First-principles data

## monoclinic Ba2LaNbO6 (barium lanthanum niobium oxide) (C2/m, monoclinic)
r2SCAN results
average high-frequency dielectric constant: 4.489
n∞ (orientational average): 2.119

## Ag4Cl3Br (Pm-3m)
AM05 results
average high-frequency dielectric constant: 5.511
n∞ (orientational average): 2.348
birefringence Δn (ne − no): 0.000

## orthorhombic CsAuO (cesium gold oxide) (Cmcm, orthorhombic)
PBEsol results
average high-frequency dielectric constant: 3.890

## orthorhombic La4Se3SF4 (Fmm2, orthorhombic)
r2SCAN results
average high-frequency dielectric constant: 5.658
n∞ (orientational average): 2.379